crystal  space group  theory  result  experiment
CaNi3Zn2  P6/mmm  DFT-r2SCAN  density 6.607 g/cm³; mean distance to the nearest neighbour 2.512 Å; lattice constant a 5.119 Å; lattice constant c 3.841 Å; mean distance from the Zn site to its 6 nearest neighbours 2.423 Å  -
NiPt3  Pmmm  DFT-r2SCAN  density 18.64 g/cm³; mean distance to the nearest neighbour 2.674 Å; lattice constant a 2.741 Å; lattice constant b 3.804 Å; lattice constant c 5.504 Å; mean distance from the Pt site to its 12 nearest neighbours 2.735 Å  -
ilmenite-type zinc metatitanate  -  DFT-r2SCAN  density 5.199 g/cm³; mean distance to the nearest neighbour 1.900 Å; lattice constant a 5.071 Å; lattice constant c 13.87 Å; mean distance from the Ti site to its 6 nearest neighbours 1.979 Å  density 5.16 g/cm³, a = 5.079, c = 13.927 Å (ilmenite)
Ag2PdSn  P4/mmm  DFT-r2SCAN  density 10.32 g/cm³; mean distance to the nearest neighbour 2.837 Å; mean distance from Pd to its 12 nearest neighbours 2.932 Å; mean distance from Ag to its 12 nearest neighbours 2.932 Å  -
Al2Co  P4/mmm  DFT-r2SCAN  density 4.274 g/cm³; mean distance to the nearest neighbour 2.429 Å; lattice constant a 4.086 Å; lattice constant c 2.628 Å; mean distance from the Co site to its 10 nearest neighbours 2.469 Å  -
Ga2NSb  Cm  DFT-r2SCAN  density 5.730 g/cm³; mean distance to the nearest neighbour 2.136 Å; lattice constant a 10.93 Å; lattice constant b 3.198 Å; lattice constant c 9.209 Å; β of the conventional cell 97.77 °  -
GaAlSb2  Pmm2  DFT-r2SCAN  density 4.836 g/cm³; mean distance to the nearest neighbour 2.663 Å; lattice constant a 4.356 Å; lattice constant b 13.08 Å; lattice constant c 6.152 Å; mean distance from the Sb site to its 4 nearest neighbours 2.667 Å  -
Cu2InGaSe3S  P1  DFT-HSE06  density 5.324 g/cm³; mean distance to the nearest neighbour 2.379 Å; lattice constant a 5.660 Å; lattice constant b 5.672 Å; lattice constant c 6.900 Å; mean distance from the Ga site to its 4 nearest neighbours 2.401 Å  -
spinel cadmium gallate  Fd-3m  DFT-r2SCAN  density 6.505 g/cm³; mean distance to the nearest neighbour 2.033 Å; lattice constant a 8.640 Å; mean distance from Cd to its 4 nearest neighbours 2.143 Å  density 6.62 g/cm³ (spinel, X-ray density), a = 8.57 Å (spinel)
Y3Zn2CdIn6  C2/m  DFT-r2SCAN  density 7.243 g/cm³; mean distance to the nearest neighbour 3.151 Å; lattice constant a 11.05 Å; lattice constant b 6.392 Å; lattice constant c 7.781 Å; β of the conventional cell 90.01 °  -
La2Pt2Al  Immm  DFT-r2SCAN  density 10.00 g/cm³; mean distance to the nearest neighbour 2.831 Å; lattice constant a 4.404 Å; lattice constant b 5.757 Å; lattice constant c 9.100 Å; mean distance from the Pt site to its 10 nearest neighbours 2.999 Å  -
TaSi2CGe2  Imm2  DFT-r2SCAN  density 6.161 g/cm³; mean distance to the nearest neighbour 2.162 Å; lattice constant a 3.172 Å; lattice constant b 3.855 Å; lattice constant c 17.38 Å; mean distance from the Ta site to its 2 nearest neighbours 2.096 Å  -